Calculated properties

1. PbSn (R-3m): LDA density of states N(E) averaged over approximately E$_F$ ± 0.2 eV 0.500 states/eV per atom, ⟨v$_F$⟩ 13.77 10⁵ m/s
2. WMoN$_2$ (tungsten molybdenum nitride) (P$\bar{3}$m1, No. 164): LAK density of states N(E) averaged over approximately E$_F$ ± 0.2 eV 0.417 states/eV per atom, ⟨v$_F$⟩ 7.638 10⁵ m/s
3. CrNbS$_4$ (chromium niobium sulfide) (Cmmm, No. 65): PBEsol density of states N(E) averaged over approximately E$_F$ ± 0.2 eV 0.507 states/eV per atom, electron spin polarization in an energy window around E$_F$ 25.02 %
4. HfSi (hafnium silicide) (Cmmm, No. 65): optB88-vdW (remark: without LO-TO splitting) highest phonon wavenumber at q = 0 (without LO–TO splitting) 313 cm^-1
5. PbO (lead oxide), nanosheet: r²SCAN (remark: without LO-TO splitting) highest phonon wavenumber at q = 0 (without LO–TO splitting) 518 cm^-1
6. Ba$_2$SrTi$_3$O$_9$ (barium strontium titanium oxide) (P4mm, No. 99), (100)-plane biaxial strain: +1.5%, cell clamped out of plane: PBE average nearest-neighbor distance 2.087 Å, minimum first-shell coordination distance d$_{min}$ of Sr 2.682 Å, distance from Sr to its farthest first-shell neighbor 3.000 Å
7. 2H-WSe2 (P63/mmc), -2% biaxial strain in the (0001) plane: LDA conduction-band effective mass 0.38 mₑ
8. kalsilite (KAlSiO$_4$) (P6$_3$, No. 173), (11$\bar{2}$0)-plane biaxial strain: -3%: optB88-vdW theoretical band gap E$_g$ 4.51 eV
9. NiO (nickel oxide) (R$\bar{3}$m, No. 166), (11$\bar{2}$0)-plane biaxial strain: -2.4%: PBEsol c-axis lattice parameter 6.920 Å, density 7.251 g cm⁻³, average nearest-neighbor distance 2.011 Å, minimum first-shell coordination distance d$_{min}$ of Ni 2.011 Å, distance from Ni to its farthest first-shell neighbor 2.064 Å, strain perpendicular to the (11$\bar{2}$0) plane 2.702 % [measured: unstrained NiO (bunsenite, rhombohedral, R-3m): a = 2.955, c = 7.227 Å (hexagonal axes); unstrained NiO (trigonal, R-3m): density = 6.79 g/cm³ (296 K, X-ray density)]
10. post-perovskite NaMgF$_3$, relaxed from Cmc2_1: PET-MAD-S 1.6 (machine-learned potential) θ$_D$ from elastic constants 519.6 K
11. Pb$_2$SnSe$_3$ (lead tin selenide) (P$\bar{3}$m1, No. 164): PET-OMat-S (machine-learned potential) modulus of rigidity (Hill average) 22.93 GPa, isotropic Young's modulus in the Voigt–Reuss–Hill (VRH) scheme 58.72 GPa, elastic stiffness c11 73.80 GPa, elastic stiffness c12 23.64 GPa, elastic stiffness c13 36.02 GPa, elastic stiffness c33 62.08 GPa
12. GeSiO$_4$ (Cmmm, No. 65), under uniaxial strain of +1% in the [010] direction: optB88-vdW atomic volume 9.0 Å^3/atom